First-principles data

formula; symmetry; case; theory; remark; result
ordered Mg0.2Cd0.8Se; R3m, rhombohedral; -; PET-OMAD-S (machine-learned potential); without LO-TO splitting; top optical phonon 290 cm-1
Cu2SrO3; Pmmn, orthorhombic; ε_[001] = -1.5%, uniaxial; MACE-MPA-0 (machine-learned potential); -; volume 13.5 Å³/atom
MgRuSc2; P4/mmm, tetragonal; at 1.5 GPa; SCAN; -; "density of states within about 0.2 eV of the Fermi level 0.505 states/eV per atom; mean Fermi velocity 3.577 10⁵ m/s"
TiVSi2C4; P3m1, trigonal; -; PBEsol; -; "elastic constant C44 30.94 GPa; Poisson's ratio (Hill average) 0.344; longitudinal speed of sound in a polycrystal 8.895 km/s; transverse speed of sound in a polycrystal 4.340 km/s; elastic Debye temperature 649.5 K"